Q: What does rMS-RPBEl give for Ge2SSeTe2 (P3m1) (with the lattice vectors of Hf2SSeTe2)?
A: The density of states N(E) averaged over approximately E$_{F}$ ± 0.2 eV is 0.637 states/eV per atom.

Q: What does DFT (PBEsol) give for Nb$_{4}$Ru (I4/m, no. 87)?
A: The density of states N(E) averaged over approximately E$_{F}$ ± 0.2 eV is 0.657 states/eV per atom, the modulus of rigidity (Hill average) is 75.99 GPa, the VRH-averaged elastic modulus E is 203.7 GPa, the C$_{11}$ is 320.3 GPa, the C$_{12}$ is 165.8 GPa and the C$_{13}$ is 148.5 GPa.

Task: estimate the r²SCAN+SOC result for Nb$_{2}$Ta$_{2}$CN$_{3}$ (P3m1, no. 156) (fixed Nb$_{2}$Mo$_{2}$CN$_{3}$ cell).
Answer: density of states N(E) averaged over approximately E$_{F}$ ± 0.2 eV 0.463 states/eV per atom

Q: What does DFT (PBEsol) give for TiNbAgAl$_{5}$ (P4/mmm, no. 123) (fixed TiNbCuAl$_{5}$ cell)?
A: The density of states N(E) averaged over approximately E$_{F}$ ± 0.2 eV is 0.756 states/eV per atom.

Q: What does AM05 give for NiPd$_{5}$GeSi$_{2}$ (Amm2, no. 38)?
A: The density of states N(E) averaged over approximately E$_{F}$ ± 0.2 eV is 0.214 states/eV per atom.

Task: estimate the HSE03 result for ZrS (P4/nmm, no. 129) (+2% (001) biaxial strain).
Answer: density of states N(E) averaged over approximately E$_{F}$ ± 0.2 eV 0.542 states/eV per atom and avg. in-plane stress (+ = tension) 4.733 GPa

Q: What does DFT-LDA give for Sc$_{2}$RuSn (P4/mmm, no. 123)?
A: The density of states N(E) averaged over approximately E$_{F}$ ± 0.2 eV is 0.374 states/eV per atom and the mean Fermi speed is 4.504 10⁵ m/s.

Q: What does r2SCAN meta-GGA give for Mo$_{3}$B$_{4}$ (Immm, no. 71)?
A: The density of states N(E) averaged over approximately E$_{F}$ ± 0.2 eV is 0.418 states/eV per atom.

Task: estimate the HSEsol result for B33 NiTi (Cmcm) (-0.5% biaxial strain in the (001) plane).
Answer: density of states N(E) averaged over approximately E$_{F}$ ± 0.2 eV 0.247 states/eV per atom, mean Fermi speed 4.121 10⁵ m/s, strain energy per atom 0.340 meV per atom and avg. in-plane stress (+ = tension) -1.114 GPa

Q: What does DFT-LDA give for Cu$_{2}$AuZn$_{3}$ (P4/mmm, no. 123)?
A: The density of states N(E) averaged over approximately E$_{F}$ ± 0.2 eV is 0.243 states/eV per atom.

Task: estimate the MS0 result for SnGe (R-3m).
Answer: density of states N(E) averaged over approximately E$_{F}$ ± 0.2 eV 0.152 states/eV per atom and mean Fermi speed 5.219 10⁵ m/s

Task: estimate the DFT (PBEsol) result for MoZn$_{3}$Ga$_{3}$ (R$\bar{3}$m, no. 166).
Answer: density of states N(E) averaged over approximately E$_{F}$ ± 0.2 eV 0.420 states/eV per atom, modulus of rigidity (Hill average) 67.26 GPa, VRH-averaged elastic modulus E 169.3 GPa, C$_{11}$ 229.2 GPa, C$_{12}$ 77.45 GPa and C$_{13}$ 58.38 GPa

Task: estimate the rev-vdW-DF2 result for Au$_{2}$In$_{3}$Sn (R3m, no. 160).
Answer: density of states N(E) averaged over approximately E$_{F}$ ± 0.2 eV 0.361 states/eV per atom

Task: estimate the WC result for Lu$_{2}$RuNi$_{3}$ (R$\bar{3}$m, no. 166) (-3.6% (10$\bar{1}$0) biaxial strain).
Answer: density of states N(E) averaged over approximately E$_{F}$ ± 0.2 eV 0.886 states/eV per atom, strain energy per atom 32.96 meV per atom and avg. in-plane stress (+ = tension) -10.78 GPa

Q: What does r²SCAN+D3(BJ) give for CdSe (Fm$\bar{3}$m, no. 225) (+2% equibiaxial strain in (001), other strain components zero)?
A: The density of states N(E) averaged over approximately E$_{F}$ ± 0.2 eV is 0.175 states/eV per atom, the mean Fermi speed is 3.064 10⁵ m/s, the strain energy per atom is 8.159 meV per atom and the avg. in-plane stress (+ = tension) is 3.057 GPa.

Q: What does LDA+U+SOC give for CaLaPd$_{2}$Sb$_{2}$ (P$\bar{3}$m1, no. 164)?
A: The density of states N(E) averaged over approximately E$_{F}$ ± 0.2 eV is 0.543 states/eV per atom.